First-principles data

At the PET-MAD-S 1.6 (machine-learned potential) level, CuGaSTe [I212121] shows a G_Hill of 29.83 GPa, a VRH-averaged elastic modulus E of 77.45 GPa, a Poisson's ratio (Hill) of 0.298, an aggregate compressional wave velocity VP of 4.403 km/s, a transverse sound velocity vt of the polycrystalline aggregate of 2.361 km/s and a Debye temperature from elastic constants of 277.1 K.
At the PET-OMAD-S (machine-learned potential) level, CaMgSe2 [R-3m] shows a G_Hill of 34.99 GPa, a VRH-averaged elastic modulus E of 86.08 GPa, an elastic stiffness c11 of 97.15 GPa, an elastic stiffness c12 of 29.56 GPa, an elastic stiffness c13 of 31.82 GPa and an elastic stiffness c33 of 97.90 GPa.
According to DFT (r2SCAN), Cs2NaCdF6 [Fm-3m] has a G_Hill of 19.91 GPa, a VRH-averaged elastic modulus E of 51.17 GPa, a Poisson's ratio (Hill) of 0.285, an aggregate compressional wave velocity VP of 3.704 km/s, a transverse sound velocity vt of the polycrystalline aggregate of 2.031 km/s and a Debye temperature from elastic constants of 258.6 K.
At the DFT-PBEsol level, Na4Se3S [P3m1, No. 156] shows a G_Hill of 12.33 GPa, a VRH-averaged elastic modulus E of 31.74 GPa, a highest Gamma-point phonon wavenumber of the calculated cell of 337.9 1/cm, a mixing energy relative to NaSe and NaS in the P63/mmc structure of 6.369 meV atom⁻¹, a Poisson's ratio (Hill) of 0.287 and an aggregate compressional wave velocity VP of 3.637 km/s.
According to PET-OMat-S (machine-learned potential), TiRhAl2 [P4mm] has a G_Hill of 54.35 GPa, a VRH-averaged elastic modulus E of 142.6 GPa, an elastic stiffness c11 of 174.1 GPa, an elastic stiffness c12 of 121.5 GPa, an elastic stiffness c13 of 108.5 GPa and an elastic stiffness c33 of 132.7 GPa.
At the PET-OMat-S (machine-learned potential) level, In2AlNSb2 [P3m1, No. 156] shows a G_Hill of 14.60 GPa, a VRH-averaged elastic modulus E of 39.66 GPa, an elastic stiffness c11 of 60.21 GPa, an elastic stiffness c12 of 38.45 GPa, an elastic stiffness c13 of 32.37 GPa and an elastic stiffness c33 of 98.41 GPa.
At the PET-OMAD-S (machine-learned potential) level, Hg2Zn3SSe4 [R3m, No. 160] shows a G_Hill of 20.15 GPa, a VRH-averaged elastic modulus E of 54.16 GPa, an elastic stiffness c11 of 87.94 GPa, an elastic stiffness c12 of 41.77 GPa, an elastic stiffness c13 of 39.26 GPa and an elastic stiffness c33 of 105.7 GPa.
According to PET-OMAD-S (machine-learned potential), Ga2Al2BN5 [R3m, No. 160] has a G_Hill of 85.00 GPa, a VRH-averaged elastic modulus E of 224.2 GPa, an elastic stiffness c11 of 302.4 GPa, an elastic stiffness c12 of 195.0 GPa, an elastic stiffness c13 of 97.45 GPa and an elastic stiffness c33 of 482.2 GPa.
According to DFT-PBEsol, BaSr3Zn4O8 [Pm, No. 6] has a G_Hill of 50.72 GPa, a VRH-averaged elastic modulus E of 130.6 GPa, a highest Gamma-point phonon wavenumber of the calculated cell of 646.0 1/cm, a mixing energy relative to SrZnO2 and BaZnO2 in the Pnma structure of 8.336 meV atom⁻¹, a Poisson's ratio (Hill) of 0.287 and an aggregate compressional wave velocity VP of 5.378 km/s.
At the HISS level, BiSbNb2O8 [Cm, No. 8] shows a G_Hill of 36.03 GPa, a VRH-averaged elastic modulus E of 94.74 GPa, a highest Gamma-point phonon wavenumber of the calculated cell of 936.5 1/cm, a Poisson's ratio (Hill) of 0.315, an aggregate compressional wave velocity VP of 4.544 km/s and a transverse sound velocity vt of the polycrystalline aggregate of 2.364 km/s.
According to PET-OMat-S (machine-learned potential), Hf4Te3Se [C2, No. 5] has a G_Hill of 56.97 GPa, a VRH-averaged elastic modulus E of 146.4 GPa, a highest Gamma-point phonon wavenumber of the calculated cell of 205.3 1/cm, a mixing energy relative to HfSe and HfTe in the I41md structure of 31.88 meV atom⁻¹, a Poisson's ratio (Hill) of 0.285 and an aggregate compressional wave velocity VP of 4.195 km/s.
At the PET-MAD-S 1.6 (machine-learned potential) level, TiZr2Ru [I4/mmm, No. 139] shows a G_Hill of 49.96 GPa, a VRH-averaged elastic modulus E of 129.7 GPa, an elastic stiffness c11 of 170.8 GPa, an elastic stiffness c12 of 109.3 GPa, an elastic stiffness c13 of 73.90 GPa and an elastic stiffness c33 of 131.9 GPa.
According to PET-OMAD-S (machine-learned potential), CaAuPtGe2 [I-4m2] has a G_Hill of 16.90 GPa, a VRH-averaged elastic modulus E of 47.88 GPa, an elastic stiffness c11 of 141.0 GPa, an elastic stiffness c12 of 53.37 GPa, an elastic stiffness c13 of 81.25 GPa and an elastic stiffness c33 of 158.0 GPa.
At the PET-OMat-S (machine-learned potential) level, InGa4P2As3 [R3m, No. 160] shows a G_Hill of 37.07 GPa, a VRH-averaged elastic modulus E of 92.71 GPa, an elastic stiffness c11 of 116.5 GPa, an elastic stiffness c12 of 37.11 GPa, an elastic stiffness c13 of 30.21 GPa and an elastic stiffness c33 of 129.2 GPa.
At the PET-OMat-S (machine-learned potential) level, InAl2P2N [I-4m2, No. 119] shows a G_Hill of 43.75 GPa, a VRH-averaged elastic modulus E of 113.2 GPa, an elastic stiffness c11 of 164.3 GPa, an elastic stiffness c12 of 52.74 GPa, an elastic stiffness c13 of 72.15 GPa and an elastic stiffness c33 of 109.7 GPa.
According to MACE-MPA-0 (machine-learned potential), NbVN [P31m] has a G_Hill of 72.15 GPa, a VRH-averaged elastic modulus E of 196.4 GPa, an elastic stiffness c11 of 357.8 GPa, an elastic stiffness c12 of 179.1 GPa, an elastic stiffness c13 of 181.1 GPa and an elastic stiffness c33 of 325.9 GPa.
According to PET-OMat-S (machine-learned potential), Zn3Ga2O6 [R3m] has a G_Hill of 49.42 GPa, a VRH-averaged elastic modulus E of 133.6 GPa, an elastic stiffness c11 of 217.4 GPa, an elastic stiffness c12 of 136.2 GPa, an elastic stiffness c13 of 96.23 GPa and an elastic stiffness c33 of 257.4 GPa.
According to PET-OMAD-S (machine-learned potential), TiSiC2 [P3m1, No. 156] has a G_Hill of 79.66 GPa, a VRH-averaged elastic modulus E of 208.3 GPa, an elastic stiffness c11 of 325.2 GPa, an elastic stiffness c12 of 109.7 GPa, an elastic stiffness c13 of 130.5 GPa and an elastic stiffness c33 of 242.2 GPa.
At the DFT-PBEsol level, Cu4Zn2Ge2Se5S3 [P1, No. 1] shows a G_Hill of 31.52 GPa, a VRH-averaged elastic modulus E of 82.88 GPa, a highest Gamma-point phonon wavenumber of the calculated cell of 351.1 1/cm, a Poisson's ratio (Hill) of 0.315, an aggregate compressional wave velocity VP of 4.701 km/s and a transverse sound velocity vt of the polycrystalline aggregate of 2.446 km/s.
At the SevenNet-0 (machine-learned potential) level, Ba2CuAgN [P4/mmm, No. 123] shows a G_Hill of 17.90 GPa, a VRH-averaged elastic modulus E of 47.34 GPa, an elastic stiffness c11 of 68.48 GPa, an elastic stiffness c12 of 26.18 GPa, an elastic stiffness c13 of 29.78 GPa and an elastic stiffness c33 of 97.54 GPa.
According to PET-OMat-S (machine-learned potential), La2Ti4Co3Ir [Amm2, No. 38] has a G_Hill of 25.38 GPa, a VRH-averaged elastic modulus E of 70.06 GPa, a highest Gamma-point phonon wavenumber of the calculated cell of 302.8 1/cm, a mixing energy relative to LaTi2Ir2 and LaTi2Co2 in the I4/mmm structure of 1.959 meV atom⁻¹, a Poisson's ratio (Hill) of 0.380 and an aggregate compressional wave velocity VP of 4.181 km/s.
At the SOGGA level, YInSe2 [R-3m] shows a G_Hill of 26.14 GPa, a VRH-averaged elastic modulus E of 65.25 GPa, an elastic stiffness c11 of 74.72 GPa, an elastic stiffness c12 of 19.43 GPa and an elastic stiffness c13 of 29.67 GPa.
At the PET-OMat-S (machine-learned potential) level, CoPdNi4 [Cmmm, No. 65] shows a G_Hill of 86.65 GPa, a VRH-averaged elastic modulus E of 223.8 GPa, a Poisson's ratio (Hill) of 0.291, an aggregate compressional wave velocity VP of 5.554 km/s, a transverse sound velocity vt of the polycrystalline aggregate of 3.013 km/s and a Debye temperature from elastic constants of 442.1 K.
According to PET-OMAD-S (machine-learned potential), Au3NbSeTe3 [R3m, No. 160] has a G_Hill of 17.63 GPa, a VRH-averaged elastic modulus E of 44.10 GPa, an elastic stiffness c11 of 48.42 GPa, an elastic stiffness c12 of 16.64 GPa, an elastic stiffness c13 of 19.41 GPa and an elastic stiffness c33 of 59.90 GPa.